scalar-relativistic CCSD(T) run on isolated neutral Cl–Hg atom pair, lowest-energy electronic solution found, vs. two non-interacting atoms (remark: not checked against measurements) finished: interaction energy (1.6 Å apart) = 10.71 eV, interaction energy (1.8 Å apart) = 3.416 eV, interaction energy (2 Å apart) = 0.370 eV, interaction energy (2.2 Å apart) = -0.711 eV
scalar-relativistic r2SCAN run on an isolated pair of neutral Cd and In atoms, lowest electronic state found, relative to the separate atoms (remark: not checked against measurements) finished: interaction energy (0.35 Å apart) = 8953.2 eV, interaction energy (0.4 Å apart) = 6188.1 eV, interaction energy (0.45 Å apart) = 4480.8 eV, interaction energy (0.5 Å apart) = 3341.1 eV, interaction energy (0.6 Å apart) = 1905.1 eV, interaction energy (0.7 Å apart) = 1094.9 eV
scalar-relativistic MP2 run on isolated neutral Fe–In atom pair, lowest-energy electronic solution found, vs. two non-interacting atoms (remark: not checked against measurements) finished: interaction energy (2.2 Å apart) = 0.375 eV, interaction energy (2.4 Å apart) = -0.102 eV
scalar-relativistic ωB97M-V run on isolated neutral As–Hg atom pair, lowest-energy electronic solution found, vs. two non-interacting atoms (remark: not checked against measurements) finished: interaction energy (0.8 Å apart) = 572.5 eV, interaction energy (0.9 Å apart) = 354.4 eV, interaction energy (1 Å apart) = 221.6 eV, interaction energy (1.1 Å apart) = 138.9 eV, interaction energy (1.2 Å apart) = 87.95 eV, interaction energy (1.3 Å apart) = 56.28 eV
scalar-relativistic Hartree-Fock run on isolated neutral F–Ti atom pair, lowest-energy electronic solution found, vs. two non-interacting atoms (remark: not checked against measurements) finished: interaction energy (0.9 Å apart) = 49.44 eV, interaction energy (1 Å apart) = 30.50 eV, interaction energy (1.1 Å apart) = 18.03 eV, interaction energy (1.2 Å apart) = 9.620 eV, interaction energy (1.3 Å apart) = 4.058 eV, interaction energy (1.4 Å apart) = 0.562 eV
scalar-relativistic MP2 run on an isolated pair of neutral P and Cs atoms, lowest electronic state found, relative to the separate atoms (remark: not checked against measurements) finished: interaction energy (1.6 Å apart) = 15.87 eV, interaction energy (1.8 Å apart) = 6.820 eV, interaction energy (2 Å apart) = 2.862 eV, interaction energy (2.2 Å apart) = 1.181 eV, interaction energy (2.4 Å apart) = 0.506 eV, interaction energy (2.6 Å apart) = -0.338 eV
scalar-relativistic ωB97M-V run on isolated neutral Xe–Pb atom pair, lowest-energy electronic solution found, vs. two non-interacting atoms (remark: not checked against measurements) finished: interaction energy (0.4 Å apart) = 9333.3 eV, interaction energy (0.45 Å apart) = 6570.9 eV, interaction energy (0.5 Å apart) = 4788.7 eV, interaction energy (0.6 Å apart) = 2693.4 eV, interaction energy (0.7 Å apart) = 1576.7 eV, interaction energy (0.8 Å apart) = 972.0 eV
scalar-relativistic Hartree-Fock run on isolated neutral Mn–Sr atom pair, lowest-energy electronic solution found, vs. two non-interacting atoms (remark: not checked against measurements) finished: interaction energy (0.6 Å apart) = 896.3 eV, interaction energy (0.7 Å apart) = 531.3 eV, interaction energy (0.8 Å apart) = 315.5 eV, interaction energy (0.9 Å apart) = 191.3 eV, interaction energy (1 Å apart) = 122.3 eV, interaction energy (1.1 Å apart) = 80.23 eV
scalar-relativistic PBE0 run on isolated neutral Be–Sn atom pair, lowest-energy electronic solution found, vs. two non-interacting atoms (remark: not checked against measurements) finished: interaction energy (0.4 Å apart) = 812.0 eV, interaction energy (0.45 Å apart) = 600.9 eV, interaction energy (0.5 Å apart) = 457.9 eV, interaction energy (0.6 Å apart) = 274.4 eV, interaction energy (0.7 Å apart) = 165.0 eV, interaction energy (0.8 Å apart) = 101.8 eV
scalar-relativistic CCSD(T) run on isolated neutral Nb–Sb atom pair, lowest-energy electronic solution found, vs. two non-interacting atoms (remark: not checked against measurements) finished: interaction energy (1.6 Å apart) = 21.35 eV, interaction energy (1.8 Å apart) = 7.949 eV, interaction energy (2 Å apart) = 1.206 eV, interaction energy (2.2 Å apart) = -1.625 eV, interaction energy (2.4 Å apart) = -2.481 eV
scalar-relativistic CCSD(T) run on isolated neutral Ne–W atom pair, lowest-energy electronic solution found, vs. two non-interacting atoms (remark: not checked against measurements) finished: interaction energy (0.3 Å apart) = 4540.1 eV, interaction energy (0.35 Å apart) = 3010.1 eV, interaction energy (0.4 Å apart) = 2077.4 eV, interaction energy (0.45 Å apart) = 1480.5 eV, interaction energy (0.5 Å apart) = 1076.5 eV, interaction energy (0.6 Å apart) = 585.1 eV
scalar-relativistic LDA run on isolated neutral He–Cu atom pair, lowest-energy electronic solution found, vs. two non-interacting atoms (remark: not checked against measurements) finished: interaction energy (0.05 Å apart) = 11415.8 eV, interaction energy (0.07 Å apart) = 7174.3 eV, interaction energy (0.1 Å apart) = 4215.6 eV, interaction energy (0.125 Å apart) = 2953.8 eV, interaction energy (0.15 Å apart) = 2167.5 eV, interaction energy (0.2 Å apart) = 1258.0 eV
scalar-relativistic Hartree-Fock run on isolated neutral Pt–Pb atom pair, lowest-energy electronic solution found, vs. two non-interacting atoms (remark: not checked against measurements; lacks spin-orbit coupling, which matters here) finished: interaction energy (1.2 Å apart) = 165.3 eV, interaction energy (1.3 Å apart) = 108.5 eV, interaction energy (1.4 Å apart) = 71.40 eV, interaction energy (1.5 Å apart) = 46.43 eV, interaction energy (1.6 Å apart) = 29.84 eV, interaction energy (1.8 Å apart) = 11.24 eV
scalar-relativistic PBE0 run on isolated neutral Na–K atom pair, lowest-energy electronic solution found, vs. two non-interacting atoms (remark: not checked against measurements) finished: interaction energy (1.5 Å apart) = 10.03 eV, interaction energy (1.6 Å apart) = 6.988 eV, interaction energy (1.8 Å apart) = 3.510 eV, interaction energy (2 Å apart) = 1.828 eV, interaction energy (2.2 Å apart) = 0.920 eV, interaction energy (2.4 Å apart) = 0.359 eV
scalar-relativistic PBE0 run on isolated neutral Ga–Sn atom pair, lowest-energy electronic solution found, vs. two non-interacting atoms (remark: not checked against measurements) finished: interaction energy (2.2 Å apart) = -1.134 eV, interaction energy (2.4 Å apart) = -1.916 eV
scalar-relativistic MP2 run on isolated neutral Na–Ga atom pair, lowest-energy electronic solution found, vs. two non-interacting atoms (remark: not checked against measurements) finished: interaction energy (0.15 Å apart) = 11355.8 eV, interaction energy (0.2 Å apart) = 6528.8 eV, interaction energy (0.25 Å apart) = 4173.5 eV, interaction energy (0.3 Å apart) = 2735.0 eV, interaction energy (0.35 Å apart) = 1849.1 eV, interaction energy (0.4 Å apart) = 1291.6 eV